Calculated properties

Calculations on copper replacing hafnium in monoclinic HfO₂ (net spin moment: 1 μB for charge 0, 2 μB for charge -1, metastable defect configuration for charge -1) with DFT-r2SCAN (remark: the same atoms are lower as another defect; a lower electronic state was found; such values missed their lab check) yield a relaxation energy in charge state -1, from the equilibrium geometry of charge state 0 of 1.61 eV.
With DFT-r2SCAN, we obtain for sulfur replacing oxygen in low quartz (SiO₂) (net spin moment: 0 μB for charge +2, 1 μB for charge +1) (remark: it has rearranged away from the named sites; the same atoms are lower as another defect; one charge would lose its carrier to a band; from an extrapolated curve; such values missed their lab check) a relaxation energy in charge state +2, from the equilibrium geometry of charge state +1 of 1.27 eV.
With DD-r2SCAN, we obtain for the vacancy paired with an oxygen interstitial defect in diamond cubic Si (net spin moment: 1 μB for charge +1, 0 μB for charge 0) (remark: a lower electronic state was found; from an extrapolated curve; such values missed their lab check) a relaxation energy in charge state +1, from the equilibrium geometry of charge state 0 of 0.51 eV and an electron–phonon coupling strength (Huang–Rhys factor) in charge state +1, from the geometry of charge state 0 of 31.
With HISS, we obtain for carbon replacing silicon paired with a hydrogen interstitial defect in β-Si₃N₄ (net spin moment: 1 μB for charge -2, 0 μB for charge -3, metastable defect configuration for charge -2) (remark: one charge is never the lowest (negative U); such values missed their lab check) a relaxation energy in charge state -2, from the equilibrium geometry of charge state -3 of 2.52 eV, an electron–phonon coupling strength (Huang–Rhys factor) in charge state -2, from the geometry of charge state -3 of 58, an effective mode energy in charge state -2, one-dimensional -2/-3 configuration coordinate of 41 meV, a relaxation energy in charge state -3, from the equilibrium geometry of charge state -2 of 2.65 eV, an electron–phonon coupling strength (Huang–Rhys factor) in charge state -3, from the geometry of charge state -2 of 40 and an effective mode energy in charge state -3, one-dimensional -2/-3 configuration coordinate of 64 meV.
With DFT-r2SCAN, we obtain for arsenic replacing nitrogen paired with a hydrogen interstitial defect in hexagonal GaN (net spin moment: 1 μB for charge 0, 0 μB for charge -1, metastable defect configuration for charge 0) (remark: one charge is never the lowest (negative U); such values missed their lab check) a relaxation energy in charge state 0, from the equilibrium geometry of charge state -1 of 0.42 eV, an electron–phonon coupling strength (Huang–Rhys factor) in charge state 0, from the geometry of charge state -1 of 10, an effective mode energy in charge state 0, one-dimensional 0/-1 configuration coordinate of 32 meV, a relaxation energy in charge state -1, from the equilibrium geometry of charge state 0 of 0.62 eV, an electron–phonon coupling strength (Huang–Rhys factor) in charge state -1, from the geometry of charge state 0 of 13 and an effective mode energy in charge state -1, one-dimensional 0/-1 configuration coordinate of 42 meV.
With DD-r2SCAN, we obtain for phosphorus replacing aluminum in alpha-Al₂O₃ (net spin moment: 1 μB for charge -1, 0 μB for charge -2) (remark: such values missed their lab check) a relaxation energy in charge state -1, from the equilibrium geometry of charge state -2 of 2.11 eV, an electron–phonon coupling strength (Huang–Rhys factor) in charge state -1, from the geometry of charge state -2 of 44, an effective mode energy in charge state -1, one-dimensional -1/-2 configuration coordinate of 43 meV, a relaxation energy in charge state -2, from the equilibrium geometry of charge state -1 of 1.83 eV, an electron–phonon coupling strength (Huang–Rhys factor) in charge state -2, from the geometry of charge state -1 of 41 and an effective mode energy in charge state -2, one-dimensional -1/-2 configuration coordinate of 38 meV.